Calculated properties

free-standing fluorite (Fm-3m) CeO$_2$(111) slab with 5 cation layers, 1 O replaced by 2 Cl apiece on each surface per 51 Å² cell; r2SCAN+rVV10 (remark: not checked against measurements; the k-mesh can miss a band edge); mean electron affinity χ of the two faces, referenced to the bulk conduction band minimum 5.92 eV
free-standing (001) slab of polar orthorhombic (Pca21) HfO$_2$ with 6 cation layers, polar axis ∥ c, HF coverage of 2 per 26 Å² cell on each face, face signs from as-cut P; r2SCAN+rVV10 (remark: not checked against measurements; the film left that phase as it relaxed, and what it became depends on the search; sensitive to the arrangement of H; the k-mesh can miss a band edge); electron affinity of the positive polar surface 1.71 eV
substrate-free Hf$_{0.5}$Zr$_{0.5}$O$_2$ film 8 cation layers thick, cut parallel to the (011) plane of the monoclinic P21/c crystal, layered Hf/Zr ordering, 1 adsorbed HF per face, 38 Å² surface cell; one-shot HSE06 on r2SCAN+rVV10 orbitals and geometries (remark: not checked against measurements; sensitive to the arrangement of H; the k-mesh can miss a band edge); electron affinity (EA) from the bulk conduction band minimum, higher-vacuum-level face 2.91 eV; electron affinity from the bulk CBM at the surface with the lower vacuum level 2.85 eV
free-standing fluorite (Fm-3m) CeO$_2$(111) slab with 6 cation layers, dopants in the second cation layer: 1 Hf for Ce in a bare 1×2 cell of 102 Å²; one-shot HSE06 on r2SCAN+rVV10 orbitals and geometries (remark: not checked against measurements; one-shot gaps come out too wide in this compound; the k-mesh can miss a band edge); dopant-side electron affinity 2.76 eV; electron affinity (EA) at the face farther from the dopants 2.76 eV; computed bandgap (counting any surface states) 4.36 eV
free-standing (101) slab of polar orthorhombic (Pca21) ZrO$_2$ with 8 cation layers, polarization along c, NH substituted for O on both surfaces, 3 per surface per 37 Å² cell; HSE06 on r2SCAN+rVV10 geometries (remark: not checked against measurements; it may have no barrier to the lower form; sensitive to the arrangement of H; only metastable; the k-mesh can miss a band edge); bulk-based EA of the positively polarized surface 0.21 eV; EA (bulk band edge, negative polar face) 1.89 eV
freestanding (100)-oriented rutile TiO$_2$ (P42/mnm) film 6 cation layers thick, 2×2 slab, coverage of 5 HF per 54 Å² on each face; one-shot HSE06 on r2SCAN+rVV10 orbitals and geometries (remark: not checked against measurements; some molecules are loosely bound and turn easily; sensitive to the arrangement of H; one-shot gaps come out too wide in this compound; the k-mesh can miss a band edge); electron affinity referenced to the mean vacuum level of the two surfaces 3.95 eV; computed bandgap (counting any surface states) 4.07 eV
free-standing α-PbO$_2$-type (Pbcn) GeO$_2$(100) slab with 6 cation layers, Miller indices referred to a 4.3 × 5.3 × 4.8 Å cell, 3 H$_2$O adsorbed per 25 Å² surface cell on each side; r2SCAN+rVV10 (remark: not checked against measurements; some molecules are loosely bound and turn easily; sensitive to the arrangement of H; the k-mesh can miss a band edge); electron affinity (EA) from the bulk conduction band minimum, higher-vacuum-level face 4.58 eV; electron affinity from the bulk CBM at the surface with the lower vacuum level 4.49 eV
unsupported slab model of β-Ga$_2$O$_3$(010) built from 7 cation layers of the C2/m crystal, indices defined for lattice constants 12.2, 3.0, 5.8 Å, nothing adsorbed; one-shot HSE06 on r2SCAN+rVV10 orbitals and geometries (remark: not checked against measurements; the k-mesh can miss a band edge); mean electron affinity χ of the two faces, referenced to the bulk conduction band minimum 5.20 eV
a free-standing (101) film of 6 cation layers cut from anatase (I41/amd) TiO2, 2×1 cell, bare, doped with 1 Zr for Ti per 39 Å² cell, dopants in the outermost cation layer; one-shot HSE06 on r2SCAN+rVV10 orbitals and geometries (remark: not checked against measurements; one-shot gaps come out too wide in this compound; the k-mesh can miss a band edge); dopant-side electron affinity 4.40 eV; electron affinity (EA) at the face farther from the dopants 4.25 eV; computed bandgap (counting any surface states) 4.13 eV
free-standing α-PbO$_2$-type (Pbcn) SnO$_2$(001) slab with 4 cation layers, indices defined for lattice constants 4.7, 5.7, 5.2 Å, nothing adsorbed; r2SCAN+rVV10 (remark: not checked against measurements; it may have no barrier to the lower form; only metastable; the k-mesh can miss a band edge); mean electron affinity χ of the two faces, referenced to the bulk conduction band minimum 6.37 eV